Calculated properties

crystal  space group  theory  volume [Å³/atom]
Cs2ZnGeTe4  C2/c, #15  r²SCAN+rVV10  39.0
copper iron aluminum oxide (Cu2FeAlO4)  P2/c, #13  r²SCAN+U  10.7
AsTe2  P-3m1, #164  optB86b-vdW  28.0
sodium lithium beryllium arsenide (NaLiBe2As2)  P4/nmm, #129  r2SCAN  15.8